Computed values

Within DFT (PBEsol), CoPtAl2 (P21) is found to have a volume of 13.2 Å³/atom.
Within PET-OMat-S (machine-learned potential), Hf₂CSb (No. 194) is found to have a formation energy of -0.78 eV/atom.
Ga₂AlInP₃As (No. 8) was studied in HSE06 hybrid DFT, where its theoretical band gap equals 1.97 eV.
Rb2KCu3As2 (R-3m) was studied in DFT (PBEsol), where its volume equals 25.8 Å³/atom.